According to r2SCAN+rVV10 on rev-vdW-DF2 geometries, an ordered monolayer of the alkene C8H8 (Si-H* + R-CH=CH2 → Si-CH2CH2R*, R = phenyl) on H/Si(111) (1 ML, on-top sites) (coverage 3.13 molecules nm⁻², 2 per surface cell) (remark: not checked against measurements) has a monolayer formation energy per molecule from the uncoated substrate and the vapor (negative values favorable) of -1.65 eV. According to optB88-vdW on rev-vdW-DF2 geometries, an ordered monolayer of the silanetriol C11H24O3Si (O-H* + R-Si(OH)3 → O-Si(OH)2R* + H2O, R = undec-10-enyl) on α-cristobalite SiO2(101) with 4.9 single silanols per nm² (4.9 molecules per nm², 2 per cell) (remark: not checked against measurements; the silanes aren't cross-linked) has a monolayer formation energy per molecule from the uncoated substrate and the vapor (negative values favorable) of -1.94 eV. At the rev-vdW-DF2 level, an ordered monolayer of the sulfonic acid C4H10O3S (R-SO3H → RSO3* + ½ H2, R = butyl) on (0001) face of bare cobalt (coverage 3.81 molecules nm⁻², 1 per surface cell) (remark: not checked against measurements) shows a monolayer formation energy per molecule from the uncoated substrate and the vapor (negative values favorable) of -1.50 eV, a reaction energy per unit area relative to the uncoated surface and gas-phase molecules (negative = favorable) of -5.7 eV/nm² and a bare-surface work function Φ$_{0}$ of 5.22 eV. According to r2SCAN+rVV10 on rev-vdW-DF2 geometries, an ordered monolayer of the thiol C11H24S (R-SH → RS* + H*, R = undecyl, H* on a surface anion) on HfO$_{2}$($\bar{1}$11) (monoclinic, clean surface) (coverage 4.58 molecules nm⁻², 2 per surface cell) (remark: not checked against measurements; protons moved, so the layer isn't quite the equation's product) has a monolayer formation energy per molecule from the uncoated substrate and the vapor (negative values favorable) of -2.18 eV. At the r2SCAN+rVV10 on rev-vdW-DF2 geometries level, an ordered monolayer of the alkyne C20H38 (R-C≡CH → RCC* + ½ H2, R = octadecyl) on (0001) face of bare ruthenium (coverage 5.29 molecules nm⁻², 1 per surface cell) (remark: not checked against measurements) shows a monolayer formation energy per molecule from the uncoated substrate and the vapor (negative values favorable) of -4.02 eV and a bare-surface work function Φ$_{0}$ of 5.16 eV. At the optB88-vdW on rev-vdW-DF2 geometries level, an ordered monolayer of the phosphonic acid C12H24F3O3P (R-PO(OH)2 → RPO3H* + ½ H2, R = 12,12,12-trifluorododecyl) on (110) face of bare tungsten (coverage 4.72 molecules nm⁻², 1 per surface cell) (remark: not checked against measurements) shows a monolayer formation energy per molecule from the uncoated substrate and the vapor (negative values favorable) of -4.34 eV. According to r2SCAN+rVV10 on rev-vdW-DF2 geometries, an ordered monolayer of the amine C6H7N (R-NH2 → RNH2*, R = phenyl) on (111) face of bare copper (coverage 4.55 molecules nm⁻², 2 per surface cell) (remark: not checked against measurements; not every molecule is bonded to the surface) has a monolayer formation energy per molecule from the uncoated substrate and the vapor (negative values favorable) of -0.97 eV. At the r2SCAN+rVV10 on rev-vdW-DF2 geometries level, an ordered monolayer of the carboxylic acid C9H18O2 (R-COOH → RCOO* + H*, R = octyl, H* on a surface anion) on ZrO$_{2}$($\bar{1}$11) (monoclinic, clean surface) (coverage 2.25 molecules nm⁻², 1 per surface cell) (remark: not checked against measurements) shows a monolayer formation energy per molecule from the uncoated substrate and the vapor (negative values favorable) of -3.29 eV. At the r2SCAN+rVV10 on rev-vdW-DF2 geometries level, an ordered monolayer of the phosphonic acid C2H7O3P (R-PO(OH)2 → RPO3H* + ½ H2, R = ethyl) on bare Mo(110) (3.58 molecules per nm², 1 per cell) (remark: not checked against measurements) shows a monolayer formation energy per molecule from the uncoated substrate and the vapor (negative values favorable) of -2.98 eV and a bare-surface work function Φ$_{0}$ of 4.76 eV. At the BEEF-vdW on rev-vdW-DF2 geometries level, an ordered monolayer of the thiol C12H23F3S (R-SH → RS* + H*, R = 12,12,12-trifluorododecyl, H* on a surface anion) on bare (0001) surface of α-Al$_{2}$O$_{3}$ (coverage 2.56 molecules nm⁻², 1 per surface cell) (remark: not checked against measurements) shows a monolayer formation energy per molecule from the uncoated substrate and the vapor (negative values favorable) of -2.07 eV. At the rev-vdW-DF2 level, an ordered monolayer of the phosphonic acid C18H39O3P (R-PO(OH)2 → RPO3H* + ½ H2, R = octadecyl) on (111) face of bare gold (coverage 3.43 molecules nm⁻², 1 per surface cell) (remark: not checked against measurements; without the herringbone reconstruction) shows a monolayer formation energy per molecule from the uncoated substrate and the vapor (negative values favorable) of -1.85 eV, a reaction energy per unit area relative to the uncoated surface and gas-phase molecules (negative = favorable) of -6.4 eV/nm² and a bare-surface work function Φ$_{0}$ of 5.45 eV. According to optB88-vdW on rev-vdW-DF2 geometries, an ordered monolayer of the phosphonic acid C6H7O3P (R-PO(OH)2 → RPO3* + H2, R = phenyl) on clean (100) facet of TiN (coverage 3.2 molecules nm⁻², 2 per surface cell) (remark: not checked against measurements) has a monolayer formation energy per molecule from the uncoated substrate and the vapor (negative values favorable) of -3.71 eV.